Q: What does DFT (r2SCAN) give for NaLi2PdF8 (space group P2/m)?
A: The calculated smallest direct gap is 1.27 eV.

Task: estimate the r²SCAN+rVV10 result for K2AgPbBr6 (space group P21/c, monoclinic).
Answer: potassium 3p occupation number per atom 6.0, DOS-weighted average of E − EF over occupied K 3p states -12.70 eV, silver 4d occupation number per atom 9.7, DOS-weighted average of E − EF over occupied Ag 4d states -3.05 eV, lead 6s occupation number per atom 1.8 and DOS-weighted average of E − EF over occupied Pb 6s states -7.09 eV

Task: estimate the r²SCAN+U result for RbCaNpBr6 (space group P-31c, trigonal).
Answer: minimum calcium–bromine bond distance d_min 2.90 Å, minimum neptunium–bromine bond distance d_min 2.92 Å and minimum rubidium–bromine bond distance d_min 3.46 Å

Task: estimate the DFT (r2SCAN) result for CoNiGa3 (space group P2/m, monoclinic).
Answer: formation energy -0.26 eV atom⁻¹

Q: What does DFT (r2SCAN) give for VMn2Fe5 (space group I4/mmm, tetragonal)?
A: The net spin moment is 2.07 Bohr magnetons per atom.

Q: What does DFT (r2SCAN) give for BaCaOsO6 (space group P312, trigonal)?
A: The average Bader volume per Ba atom is 26.6 Å3, the average Bader volume per Ca atom is 11.8 Å3, the average Bader volume per Os atom is 8.8 Å3 and the average Bader volume per O atom is 16.6 Å3.

Q: What does r²SCAN+rVV10 give for Sr2IrGa (space group R3m, rhombohedral)?
A: The R(450 nm) is 51 %, the R(550 nm) is 47 %, the R(633 nm) is 41 % and the R(650 nm) is 42 %.

Q: What does DFT (r2SCAN) give for Al2S3 (space group R-3c, rhombohedral)?
A: The mh (∥ ab) is 0.84 m_e and the hole effective mass along the c axis is 1.2 m_e.